DFT results

DFT-PBEsol run on TaW3Mo2N6 in Cm, neutral Ta-on-W antisite (site 3 of 3), 36-atom cell, from the pure elements finished: formation energy E_f = -2.2 eV
GAM run on Ca4AuGa3 in No. 25, neutral Au-on-Ga antisite (AuGa) (site 2 of 3), 32-atom supercell, referenced to the pure elements (remark: doubtful: it includes the strain energy of another functional's geometry) finished: formation energy E_f = -0.4 eV
DFT (r2SCAN) run on ordered TaW0.5Mo0.5P2 in No. 187, neutral Ta vacancy defect (VTa), 32-atom supercell, referenced to the pure elements finished: formation energy E_f = 3.1 eV
vdW-DF3-opt2 run on NaAgO in No. 67, neutral native Ag interstitial (Ag_i), 24-atom supercell, referenced to the pure elements finished: formation energy E_f = 2.8 eV